| Compound | Space group | Case | Functional | Remark | Result |
|---|---|---|---|---|---|
| Pb3HfTi2O9 | Cmmm, no. 65 | under 4 GPa pressure | r2SCAN meta-GGA | - | lattice parameter a 5.615 angstrom; b 16.84 angstrom; unit cell dimension c 3.993 angstrom; volumetric mass density 9.149 g cm⁻³; average distance from each atom to its closest neighbor 2.090 angstrom; smallest first-neighbour distance of oxygen 1.907 angstrom |
| GdAg2TlS3 | Pnma, no. 62 | - | PBE+U | - | lattice parameter a 14.01 angstrom; b 4.133 angstrom; unit cell dimension c 11.38 angstrom |
| PtNi5Si3 | Amm2, no. 38 | - | DFT (PBEsol) | doubtful | lattice parameter a 3.068 angstrom; b 10.73 angstrom; unit cell dimension c 6.326 angstrom; longest Pt bond length in the first coordination shell 2.390 angstrom |
| Ba3Ti2SnO9 | Cmmm | at 5 GPa | r2SCAN meta-GGA | - | lattice parameter a 5.662 angstrom; b 16.99 angstrom; unit cell dimension c 4.016 angstrom; volumetric mass density 6.624 g cm⁻³; average distance from each atom to its closest neighbor 2.138 angstrom; smallest first-neighbour distance of barium 2.756 angstrom |
| Ba2LaSbO6 | C2/m, no. 12 | under 6 GPa pressure | DFT (PBEsol) | - | lattice parameter a 10.37 angstrom; b 5.974 angstrom; unit cell dimension c 6.070 angstrom; volumetric mass density 6.834 g cm⁻³; average distance from each atom to its closest neighbor 2.159 angstrom; smallest first-neighbour distance of lanthanum 2.309 angstrom |
| Al2PAs | P-4m2 | +2.4% biaxial strain in the (001) plane | DFT (PBE) | - | lattice parameter a 4.068 angstrom; unit cell dimension c 5.485 angstrom; volumetric mass density 2.925 g cm⁻³; average distance from each atom to its closest neighbor 2.439 angstrom; smallest first-neighbour distance of arsenic 2.482 angstrom; longest As bond length in the first coordination shell 2.482 angstrom |
| Li2NbBiO6 | R3, no. 146 | biaxially strained by -1.5% in the (0001) plane | DFT (PBEsol) | - | lattice parameter a 5.265 angstrom; unit cell dimension c 14.38 angstrom; volumetric mass density 5.942 g cm⁻³; average distance from each atom to its closest neighbor 2.002 angstrom; smallest first-neighbour distance of bismuth 2.057 angstrom; longest Bi bond length in the first coordination shell 2.198 angstrom |
| Ta2NbPN2 | Pm | - | DFT (PBEsol) | - | lattice parameter a 5.511 angstrom; b 2.971 angstrom; unit cell dimension c 5.536 angstrom; volumetric mass density 10.84 g cm⁻³; average distance from each atom to its closest neighbor 2.139 angstrom; β (conventional cell) 119.7 deg |